The (11$\bar{2}$3) surface of huntite-type YSc$_3$(BO$_3$)$_4$ (terminated by half a layer of O, with half a layer of Sc, B, 2 O, 2 O (out of 3 O), half a layer of B, Sc, 2 O, 2 O and B beneath, from the bulk band edges) was studied in HSE06, where its ionization energy equals 7.88 eV.

The (1 1 0) surface of BaTiO$_3$ (space group C222$_1$) (terminated by BaO (out of Ba$_2$Ti$_2$O$_2$), with 2 O, BaTi$_2$O (out of Ba$_2$Ti$_2$O$_2$) and 4 O beneath, from the bulk band edges) was studied in r2SCAN, where its ionization energy equals 4.37 eV.

Within HSE06, the (0 0 1) surface of CuCd$_2$InS$_4$ (space group I$\bar{4}$2m) (terminated by half a layer of Cd, with 2 S beneath, from the bulk band edges) is found to have an ionization energy of 5.38 eV.

Within HSE06, the (1 1 1) surface of Sr$_4$As$_2$Te (space group Fd$\bar{3}$m) (terminated by half a layer of As, with Te beneath, from the bulk band edges) is found to have an ionization energy of 5.16 eV.

Within r2SCAN, the (0 1 0) surface of pseudowollastonite (CaSiO$_3$) (space group C2/c) (terminated by 2 O, with 2 Si, 4 O, 4 Ca, 4 O, 2 Si, 2 O and Ca$_4$Si$_2$O$_{10}$ beneath, from the bulk band edges) is found to have an ionization energy of 6.61 eV.

The (1 0 1) surface of MgVO$_3$ (space group Cmcm) (MgVO$_3$-terminated, with MgVO$_3$ beneath, from the bulk band edges) was studied in HSE06, where its ionization energy equals 6.13 eV.

The (0 0 1) surface of ordered Sb$_2$Se$_{1.5}$S$_{1.5}$ (space group P2$_1$/m) (Se-terminated, with Sb and S beneath, from the bulk band edges) was studied in HSE06, where its ionization energy equals 5.61 eV.

The (1 0 0) surface of Ca$_2$Al$_2$SiO$_7$ (space group P2$_1$) (terminated by half a layer of Ca, with Ca beneath, from the bulk band edges) was studied in r2SCAN, where its ionization energy equals 3.73 eV.

Within HSE06, the (1 0 $\bar{1}$) surface of C$_{16}$H$_{14}$FeN$_6$S$_4$ (space group P$\bar{1}$) (S-terminated, with S (out of CS), C (out of CS), H, C and H$_3$N beneath, from the bulk band edges) is found to have an ionization energy of 6.43 eV.

The (0 0 1) surface of Ba$_3$GeO (space group I4/mcm) (terminated by half a layer of Ba$_2$O, with BaGe beneath, from the bulk band edges) was studied in HSE06, where its ionization energy equals 2.01 eV.

The (0001) surface of CaAl$_2$As$_2$O$_7$ (space group R32) (terminated by half a layer of Ca, with 3 O beneath, from the bulk band edges) was studied in r2SCAN, where its ionization energy equals 5.52 eV.

Within HSE06, the (1 1 0) surface of Al$_2$SiO$_4$F$_2$ (space group Pnma) (terminated by half a layer of O, with Al, O, O, SiF$_2$, AlO, AlO, SiF$_2$, O, O, Al, 2 O and Al beneath, from the bulk band edges) is found to have an ionization energy of 9.01 eV.